First-principles data

- Ag2 Ni1 Np1 O6 (space group R-3, rhombohedral): r2SCAN+U magnetization 0.096 T, spin polarization at E_F 99 %
- Co1 Cr1 Ir1 W1 (space group Pmmm, orthorhombic): DFT (r2SCAN) Im ε_inter at ħω = 3 eV 29, Im ε_inter at ħω = 5 eV 11
- Ag1 Ca1 S3 Y1 (space group C2/m, monoclinic): DFT (r2SCAN) average partial charge on silver by Bader partitioning 0.35 e, average partial charge on calcium by Bader partitioning 1.56 e, average partial charge on yttrium by Bader partitioning 2.02 e, average partial charge on sulfur by Bader partitioning -1.31 e
- Heusler ScPt2Sn: DFT (r2SCAN) (remark: elastically unstable) stiffness matrix element C11 143 GPa, stiffness matrix element C12 158 GPa, stiffness matrix element C44 49.2 GPa